Crystal  Symmetry  Case  Method  Remark  Result
monoclinic Ga4N2PAs  Cm  neutral native As interstitial, 32-atom host supercell  HSEsol  -  mean density of states in a window of roughly ±0.4 eV centred on EF 0.133 states/eV per atom
tetragonal Ir2AgZn9  P4/mmm  Cd substituting for Zn (site 1 of 4), 1-in-36 replacement  PBEsol  -  mean density of states in a window of roughly ±0.4 eV centred on EF 0.296 states/eV per atom
tetragonal Sr2NiH5  I4mm  neutral H vacancy (site 2 of 2), 32-atom host supercell  AM05  -  mean density of states in a window of roughly ±0.4 eV centred on EF 0.212 states/eV per atom; spin polarisation in the vicinity of the Fermi level 1.54 %; M_tot per cell 1.052 μB; largest on-site spin moment 0.388 μB
trigonal Sc3Rh2PdGa3  P31m  neutral Ga vacancy, 27-atom host supercell  PBEsol  -  mean density of states in a window of roughly ±0.4 eV centred on EF 0.636 states/eV per atom
hexagonal Mg2Ni3In3  P63/mcm  neutral interstitial H, 32-atom host supercell  v2-sregTM  -  mean density of states in a window of roughly ±0.4 eV centred on EF 0.350 states/eV per atom
rhombohedral Zr2PS2  R-3m  I substituting for S, 1-in-14 replacement  r2SCAN+SOC  -  mean density of states in a window of roughly ±0.4 eV centred on EF 0.322 states/eV per atom
tetragonal Hf2TiGa2  P4/mbm  Pb substituting for Ga, 1-in-12 replacement  r²SCAN  doubtful  mean density of states in a window of roughly ±0.4 eV centred on EF 0.596 states/eV per atom; M_tot per cell 12.6 μB
tetragonal Fe4Pt3Pd  P4/mmm  neutral Pt antisite on the Fe site, 32-atom host supercell  r²SCAN  -  mean density of states in a window of roughly ±0.4 eV centred on EF 0.609 states/eV per atom; spin polarisation in the vicinity of the Fermi level -53.76 %; M_tot per cell 54.38 μB; largest on-site spin moment 3.354 μB
triclinic ZrTi2Nb3Ni9  P1  -  BEEF-vdW  -  mean density of states in a window of roughly ±0.4 eV centred on EF 0.965 states/eV per atom
fluorite-type PtAl2  Fm-3m  -  LDA  -  mean density of states in a window of roughly ±0.4 eV centred on EF 0.387 states/eV per atom
triclinic MoCuAl10  P-1  neutral Al vacancy (next to 10 Al, 1 Cu and 1 Mo), 36-atom host supercell  PBEsol  -  mean density of states in a window of roughly ±0.4 eV centred on EF 0.460 states/eV per atom
anticotunnite Mg2Si  -  As substituting for Si, 1-in-16 replacement  LDA  -  mean density of states in a window of roughly ±0.4 eV centred on EF 0.215 states/eV per atom
cubic TaW2Mo  Fm-3m  -  AM05  -  mean density of states in a window of roughly ±0.4 eV centred on EF 0.446 states/eV per atom
Ta5V2C7  R-3m  N substituting for C (site 3 of 4), 4.76% N  r2SCAN+SOC  -  mean density of states in a window of roughly ±0.4 eV centred on EF 0.380 states/eV per atom
rhombohedral AuSn3Te4  R3m  neutral Te antisite on the Au site, 32-atom host supercell  HSE06  -  mean density of states in a window of roughly ±0.4 eV centred on EF 0.234 states/eV per atom
YAg7Al5  C2  neutral Al-on-Ag antisite (next to 5 Ag, 5 Al and 2 Y), 26-atom cell  HSE06  -  mean density of states in a window of roughly ±0.4 eV centred on EF 0.228 states/eV per atom
monoclinic Cu2GeTe3  Cm  Sn substituting for Te (next to 2 Cu and 2 Ge), 1-in-15 replacement  r²SCAN  -  mean density of states in a window of roughly ±0.4 eV centred on EF 0.236 states/eV per atom
AuAg2Sn  I-4m2  -  SG4  -  mean density of states in a window of roughly ±0.4 eV centred on EF 0.258 states/eV per atom
rhombohedral TaRh3  R-3m  -  SOGGA  -  mean density of states in a window of roughly ±0.4 eV centred on EF 0.589 states/eV per atom
Pd3Se4  R-3m  Te substituting for Se (site 1 of 2), 1 in 16  rVV10  -  mean density of states in a window of roughly ±0.4 eV centred on EF 0.457 states/eV per atom
Hf2Zr5NbN8  P2/m  neutral Zr-on-Hf antisite, 32-atom cell  HSE06  -  mean density of states in a window of roughly ±0.4 eV centred on EF 0.265 states/eV per atom
WAlO4  Cmmm  Lu substituting for W, 25% Lu  r²SCAN  -  mean density of states in a window of roughly ±0.4 eV centred on EF 0.124 states/eV per atom
rhombohedral Rh3Bi2S2  R-3m  Al substituting for Rh, 1-in-12 replacement  vdW-DF3-opt2  -  mean density of states in a window of roughly ±0.4 eV centred on EF 0.459 states/eV per atom
monoclinic MoPAs  C2/m  neutral As vacancy, 36-atom host supercell  r²SCAN  -  mean density of states in a window of roughly ±0.4 eV centred on EF 0.385 states/eV per atom